PBEsol run on BeGa2Ti3 (P-3m1) (remark: doubtful: the cell and its end members may not have kept one structure) finished: mixing energy relative to BeTi and GaTi in the Pm3̄m structure = 6.095 meV atom⁻¹